RPBE//rev-vdW-DF2 predicts that the reaction HCOOH* → COOH* + H* on Ru(0001) has an Ea from the adsorbed reactant of 0.55 eV and an energy of the activated complex relative to the reactant in the gas phase of 0.36 eV.
optB88-vdW//rev-vdW-DF2 gives CCCCO* dissociation into CCC* and CO* on Mo(110) (remark: the same calculation in rev-vdW-DF2 missed its lab check) an Ea from the adsorbed reactant of 0.61 eV.